Calculated properties

Task: estimate the CCSD(T)//ωB97X-D3(BJ) result for gaseous RhF(OH) (name: fluoro(hydroxo)rhodium) (remark: not checked against measurements).
Answer: ionization energy (adiabatic) 9.95 eV, vertical electron affinity (VEA) 2.23 eV, adiabatic electron affinity (EA_a) 2.38 eV and E(neutral) − E(anion) at the anion's equilibrium geometry 2.58 eV

Q: What does ωB97M-V//ωB97X-D3(BJ) give for gaseous GeH2Br2 (name: dibromogermane) (remark: not checked against measurements)?
A: The ionization energy (adiabatic) is 10.07 eV, the adiabatic electron affinity (EA_a) is 1.27 eV and the E(neutral) − E(anion) at the anion's equilibrium geometry is 3.01 eV.

Task: estimate the B2GP-PLYP-D3(BJ)//ωB97X-D3(BJ) result for gaseous PbOF (name: fluorooxolead) (remark: not checked against measurements; a ground state's spin is unsure).
Answer: ionization energy (adiabatic) 9.90 eV

Q: What does r²SCAN-D4//ωB97X-D3(BJ) give for gaseous B(CH2SiMe3)Cl2 (name: dichloro(trimethylsilylmethyl)borane)?
A: The ionization energy (adiabatic) is 9.26 eV.

Q: What does B2GP-PLYP-D3(BJ)//ωB97X-D3(BJ) give for gaseous ZnMe(CH2tBu) (name: methyl(neopentyl)zinc) (remark: not checked against measurements)?
A: The ionization energy (adiabatic) is 8.25 eV.

Q: What does r²SCAN-D4//ωB97X-D3(BJ) give for gaseous Ga(NEt2) (name: (diethylamido)gallium) (remark: not checked against measurements)?
A: The ionization energy (adiabatic) is 7.14 eV.

Task: estimate the ωB97M-V//ωB97X-D3(BJ) result for gaseous CF3 (name: trifluoromethyl radical).
Answer: ionization energy (adiabatic) 8.91 eV and adiabatic electron affinity (EA_a) 1.84 eV

Task: estimate the B2GP-PLYP-D3(BJ)//ωB97X-D3(BJ) result for gaseous ZnEtBr (name: bromo(ethyl)zinc) (remark: not checked against measurements).
Answer: ionization energy (adiabatic) 9.36 eV, adiabatic electron affinity (EA_a) 0.27 eV and E(neutral) − E(anion) at the anion's equilibrium geometry 1.27 eV

Q: What does B2GP-PLYP-D3(BJ)//ωB97X-D3(BJ) give for gaseous BBr2 (name: boron dibromide)?
A: The ionization energy (adiabatic) is 7.07 eV.

Q: What does B2GP-PLYP-D3(BJ)//ωB97X-D3(BJ) give for gaseous Fe(allyl)2 (name: bis(allyl)iron) (remark: not checked against measurements)?
A: The adiabatic ionisation energy to the rearranged cation is 6.38 eV.

Q: What does r²SCAN-D4//ωB97X-D3(BJ) give for gaseous Co(CO)2(NO)(N2) (name: dicarbonyl(dinitrogen)(nitrosyl)cobalt) (remark: not checked against measurements)?
A: The ionization energy (adiabatic) is 8.32 eV, the vertical electron affinity (VEA) is 0.83 eV and the electron affinity (adiabatic, anion in loosely held pieces) is 1.29 eV.

Q: What does r²SCAN-D4//ωB97X-D3(BJ) give for gaseous AsHMe2 (name: dimethylarsine)?
A: The ionization energy (adiabatic) is 8.32 eV.

Q: What does PBE0-D3(BJ)//ωB97X-D3(BJ) give for gaseous PEt3 (name: triethylphosphine) (remark: not checked against measurements)?
A: The ionization energy (adiabatic) is 7.30 eV.

Task: estimate the ωB97M-V//ωB97X-D3(BJ) result for gaseous AuBr2 (name: gold dibromide) (remark: not checked against measurements; includes a large, rough spin-orbit shift; a ground state's spin is unsure; the ion may have a lower form).
Answer: adiabatic ionisation energy to the rearranged cation 9.91 eV

Q: What does ωB97M-V//ωB97X-D3(BJ) give for gaseous BBr3(SMe2) (name: tribromo(dimethyl sulfide)boron) (remark: not checked against measurements; DFT may falsely share the charge between the ion's pieces)?
A: The adiabatic ionization potential (cation consists of loosely bound fragments) is 8.94 eV.

Q: What does r²SCAN-D4//ωB97X-D3(BJ) give for gaseous HO2 (name: hydroperoxyl radical)?
A: The ionization energy (adiabatic) is 11.08 eV.

Task: estimate the CCSD(T)//ωB97X-D3(BJ) result for gaseous SiH2F (name: fluorosilyl radical).
Answer: ionization energy (adiabatic) 8.05 eV and adiabatic electron affinity (EA_a) 1.46 eV

Task: estimate the r²SCAN-D4//ωB97X-D3(BJ) result for gaseous MnCl(CO)4 (name: tetracarbonylchloromanganese) (remark: not checked against measurements).
Answer: ionization energy (adiabatic) 9.10 eV, vertical electron affinity (VEA) 2.20 eV, adiabatic electron affinity (EA_a) 2.62 eV and E(neutral) − E(anion) at the anion's equilibrium geometry 2.79 eV

Task: estimate the ωB97M-V//ωB97X-D3(BJ) result for gaseous ZrCl(OH) (name: chloro(hydroxo)zirconium) (remark: not checked against measurements; a ground state's spin is unsure).
Answer: ionization energy (adiabatic) 6.64 eV, vertical electron affinity (VEA) 0.97 eV and adiabatic electron affinity (EA_a) 1.09 eV

Task: estimate the ωB97M-V//ωB97X-D3(BJ) result for gaseous SnCl3(SMe2) (name: trichloro(dimethyl sulfide)tin) (remark: not checked against measurements).
Answer: ionization energy (adiabatic) 6.69 eV

Task: estimate the ωB97M-V//ωB97X-D3(BJ) result for gaseous BiMe2 (name: dimethylbismuth).
Answer: ionization energy (adiabatic) 7.14 eV

Task: estimate the PBE0-D3(BJ)//ωB97X-D3(BJ) result for gaseous PtBr2 (name: platinum dibromide) (remark: not checked against measurements; a ground state's spin is unsure).
Answer: ionization energy (adiabatic) 10.02 eV

Q: What does PBE0-D3(BJ)//ωB97X-D3(BJ) give for gaseous MnOCl (name: chlorooxomanganese) (remark: not checked against measurements; a ground state's spin is unsure)?
A: The adiabatic ionisation energy to the rearranged cation is 9.96 eV.

Task: estimate the PBE0-D3(BJ)//ωB97X-D3(BJ) result for gaseous HfF3(NMe2) (name: (dimethylamido)trifluorohafnium) (remark: not checked against measurements; a structure keeps a stray imaginary mode).
Answer: ionization energy (adiabatic) 8.42 eV

Task: estimate the r²SCAN-D4//ωB97X-D3(BJ) result for gaseous SiFCl3 (name: trichlorofluorosilane).
Answer: ionization energy (adiabatic) 11.36 eV

Q: What does r²SCAN-D4//ωB97X-D3(BJ) give for gaseous Si(SiH3)F2 (name: difluoro(silyl)silicon)?
A: The ionization energy (adiabatic) is 7.62 eV.

Task: estimate the r²SCAN-D4//ωB97X-D3(BJ) result for gaseous Cu(OH)(Me-amd) (name: (N,N'-dimethylacetamidinato)(hydroxo)copper) (remark: not checked against measurements; a ground state's spin is unsure).
Answer: ionization energy (adiabatic) 7.23 eV

Task: estimate the PBE0-D3(BJ)//ωB97X-D3(BJ) result for gaseous RuClBr2 (name: dibromochlororuthenium) (remark: not checked against measurements; a ground state's spin is unsure).
Answer: ionization energy (adiabatic) 9.17 eV

Q: What does CCSD(T)//ωB97X-D3(BJ) give for gaseous TiFCl2 (name: dichlorofluorotitanium) (remark: not checked against measurements; a large triples correction)?
A: The ionization energy (adiabatic) is 9.06 eV.

Task: estimate the CCSD(T)//ωB97X-D3(BJ) result for gaseous GaMe2(NMe2) (name: (dimethylamido)dimethylgallium) (remark: not checked against measurements).
Answer: ionization energy (adiabatic) 7.57 eV

Q: What does PBE0-D3(BJ)//ωB97X-D3(BJ) give for gaseous TiCl3(NHMe) (name: trichloro(methylamido)titanium) (remark: not checked against measurements; the ion is at best metastable)?
A: The ionization energy (adiabatic) is 9.04 eV.

Q: What does B2GP-PLYP-D3(BJ)//ωB97X-D3(BJ) give for gaseous AuF2 (name: gold difluoride) (remark: not checked against measurements; an electronic state is unsure)?
A: The ionization energy (adiabatic) is 12.02 eV and the vertical electron affinity (VEA) is 4.27 eV.